Simulation summary

| Formula | Space group | System | Theory | Remark | Result |
|---|---|---|---|---|---|
| GeMgN2 | P3m1 | (0001)-plane biaxial strain: +2%, cell clamped out of plane | DFT-PBEsol | - | ΔE vs. the undeformed cell 9.575 meV/atom; average in-plane stress (tensile positive) 6.275 GPa |
| C2N3Nb2Ti3 | R3m | (0001)-plane biaxial strain: +2.25%, cell clamped out of plane | MACE-MPA-0 (machine-learned potential) | - | ΔE vs. the undeformed cell 20.84 meV/atom; average in-plane stress (tensile positive) 13.49 GPa |
| C11b HfPd2 | - | +1.6% biaxial strain parallel to (001) | PET-OMAD-S (machine-learned potential) | - | ΔE vs. the undeformed cell 6.030 meV/atom; average in-plane stress (tensile positive) 3.602 GPa |
| C | - | sheet, -1% uniaxial strain in its plane, at right angles to a shortest lattice vector | DFT (LDA) | doubtful: the k-mesh, or the interpolation on it, may be too coarse | ΔE vs. the undeformed cell 2.168 meV/atom; in-plane uniaxial stress (+ tensile, − compressive) -3.114 N/m |
| PtSSe | - | 2D sheet, +2.4% in-plane biaxial strain | DFT-PBEsol | - | ΔE vs. the undeformed cell 13.42 meV/atom; avg. in-plane σ_2D (tension > 0) 2.333 N/m |
| Ba2ClF2I | P4mm | [110] axis strained uniaxially by +1% | DFT (LDA) | - | ΔE vs. the undeformed cell 0.450 meV/atom; longitudinal stress in uniaxial tension (+) or compression (−) 0.587 GPa |
| cubic O2Th | - | -2% biaxial strain parallel to (001) | SevenNet-l3i5 (machine-learned potential) | - | ΔE vs. the undeformed cell 14.99 meV/atom; average in-plane stress (tensile positive) -8.286 GPa |
| Pt4S3Se4Te | Pm | +2% biaxial strain in the (001) plane, other dimensions held | rev-vdW-DF2 | - | ΔE vs. the undeformed cell 6.883 meV/atom; average in-plane stress (tensile positive) 2.553 GPa |